Calculated properties

Within r2SCAN ΔSCF on r2SCAN+rVV10 geometries, a surface Ru atom (bonded to O and 9 Ru, and to S of the adsorbate; 1.1 Å below the adsorbate-free surface's top heavy atom) beside intact adsorbed COS on Ru(0001)-p(2×2)-O (θ = 1/4, hcp sites) (surface coverage 0.99 nm⁻²) (remark: its lab check passed, but had no case like this; partly dissociated, with a bond stretched by over 18%; at best metastable, as a reacted form is lower) is found to have a core-level Ru 3d5/2 binding energy (from the Fermi level, calibrated to one measured line) of 280.16 eV, a core-level Ru 3d5/2 binding-energy shift (relative to the substrate's own line) of 0.16 eV, an initial-state part of the Ru 3d5/2 shift (relative to the substrate's own line) of 0.17 eV and a final-state (screening) part of the Ru 3d5/2 shift (relative to the substrate's own line) of -0.01 eV.